Simulation summary

RPBE + defect scattering theory predicts that rhodium monosilicide (Pnma) (remark: not checked against measurements; this defect holds the excess only below a site fraction of about 5e-07 at 400 °C; only the initial slope, as a whole at.% may add far less) has a residual resistivity per at.% of excess Rh (dilute limit, with Si vacancy as the compensating defect) of 604 μΩ cm.